α-cristobalite SiO2(101) with an F coverage of 4.9 nm⁻², etch step (*O)2SiF2 + HF(g) + H2O(g) → (*O)SiF3 + *OH + H2O(g) (HF breaking the Si-O back bond, with H2O as the proton's relay; once the site has reacted with 1 HF), 1.63 nm² slab cell
functional: r2SCAN+rVV10
d(Si–F) of the new bond in the product: 1.58 Å
d(O–H) of the new bond in the product: 0.96 Å

(OH + H)/Si0.5Ge0.5(100) (one Si–OH and one Ge–H per dimer, alternate sides of the row), etch step (*Ge)2(*GeH)Si(OH) + HF(g) → (*Ge)2(*GeH)SiF + H2O(g) (HF replacing OH), reacting Si: initial d(Si-O) = 1.66 Å, d(Si-Ge) = 2.39, 2.39, 2.46 Å, 1.66 Å bond broken, 1.22 nm² supercell
functional: r2SCAN+rVV10
remark: one random arrangement of the alloy
newly formed Si–F bond distance in the product state: 1.61 Å

β-Si3N4(0001) surface with 6.0 NH2 and 6.0 NH groups per nm², etch step (*N)2(*NH)SiF + PF3(g) → (*N)2SiF2 + *NH(PF2) (PF3 breaking the Si-N back bond (to *NH)), 1.50 nm² slab cell
functional: r2SCAN+rVV10
d(Si–F) of the new bond in the product: 1.63 Å
d(N–P) of the new bond in the product: 1.71 Å

SiC (4H polytype, (0001) surface, one OH on every top Si), etch step (*C)3Si(OH) + HF(g) + H2O(g) → (*C)2SiF(OH) + *CH + H2O(g) (HF breaking the Si-C back bond, with H2O as the proton's relay), A_cell = 0.98 nm²
functional: r2SCAN+rVV10
remark: on the hexagonally stacked one of this polytype's two terraces
newly formed Si–F bond distance in the product state: 1.60 Å
newly formed C–H bond distance in the product state: 1.08 Å

Si(111), with one Cl on each top Si atom, etch step F(g) → F (on its neighbour Si), with the surface's Si-Si parted (the first reaction of F• near the Si-Si back bond of (*Si)2SiCl2; once the site has reacted with 1 Cl2), 1.15 nm² cell
functional: r2SCAN+rVV10
remark: an adsorbed atom starts beneath the surface; includes the strain of a crowded layer
d(Si–F) of the new bond in the product: 1.61 Å